compound, space group, system, method, theoretical electronic band gap [eV]
Na2Li2TiS2O2, C2/m, at 16 GPa, HSE06, 0.86
YIn3Sc2N6, "P3m1, no. 156", -, N12, 1.21
Zn4Mg4TeSSe6, "Cm, no. 8", -, HSE06, 2.35
As2Sb2Se3Te3, "Imm2, no. 44", -, OFR2, 0.00